Simulation summary

When ZnTaN2 in R3m, #160 is calculated with r2SCAN, the formation enthalpy is -0.69 eV atom⁻¹.
When kesterite-type Cu2CdSnS4 is calculated with r²SCAN+rVV10, the formation enthalpy is -0.52 eV atom⁻¹.
We ran r2SCAN on YInS2 in R-3m and found that its formation enthalpy is -1.62 eV atom⁻¹.
We ran r2SCAN on ordered FeGa0.25Al0.75 in Pmmm, #47 and found that its formation enthalpy is -0.22 eV atom⁻¹.
When Ge2MoN4 in P21/m, #11 is calculated with r2SCAN, the formation enthalpy is -0.07 eV atom⁻¹.
We ran r2SCAN on CrNb14O15 in Pmmm, #47 and found that its formation enthalpy is -2.18 eV atom⁻¹.
We ran r2SCAN on BaVO2(SeO3)F in Pbca, #61 and found that its formation enthalpy is -2.39 eV atom⁻¹.
We ran r2SCAN on ordered Cu2Se0.375S0.625 in P1, #1 and found that its formation enthalpy is -0.16 eV atom⁻¹.
We ran r2SCAN on W10Ge2C9 in P-6m2, #187 and found that its formation enthalpy is -0.06 eV atom⁻¹.
When Ti3Ir2C2 in R-3m, #166 is calculated with r2SCAN, the formation enthalpy is -0.73 eV atom⁻¹.
We ran r2SCAN on Be3Zr2O7 in P-421m and found that its formation enthalpy is -3.25 eV atom⁻¹.
We ran r2SCAN on Co4Ge3As in P-1, #2 and found that its formation enthalpy is -0.12 eV atom⁻¹.
When RbPaBr6 in R-3m, #166 is calculated with vdW-DF-cx, the formation enthalpy is -1.54 eV atom⁻¹.
When InAlCl4 in C2/c is calculated with r2SCAN, the formation enthalpy is -1.56 eV atom⁻¹.
We ran r2SCAN on BaAs in P-62m, #189 and found that its formation enthalpy is -1.30 eV atom⁻¹.
We ran PBEsol on YRhAuSi in Cmcm, #63 and found that its formation enthalpy is -1.04 eV atom⁻¹.
We ran r2SCAN on Hf3Pt2CuInSn2 in Imm2 and found that its formation enthalpy is -0.79 eV atom⁻¹.
We ran r2SCAN on V2W9Sn in I4/mmm and found that its formation enthalpy is -0.03 eV atom⁻¹.
We ran r2SCAN on ordered Mg3As1.5P0.5 in Ia-3, #206 and found that its formation enthalpy is -0.80 eV atom⁻¹.
We ran r²SCAN+U on Zn3V2O8 in Cmce, #64 and found that its formation enthalpy is -2.08 eV atom⁻¹.
When NiIrO4 in Cmmm is calculated with r2SCAN, the formation enthalpy is -0.96 eV atom⁻¹.
We ran HSEsol on Pb3Pt2Sn5O20 in Cmmm, #65 and found that its formation enthalpy is -1.24 eV atom⁻¹.
When Ta28HgTe4Se4 in I4/mmm, #139 is calculated with r²SCAN+rVV10, the formation enthalpy is -0.26 eV atom⁻¹.
When CsTa35Nb20Bi10 in P4/m, #83 is calculated with r2SCAN, the formation enthalpy is -0.02 eV atom⁻¹.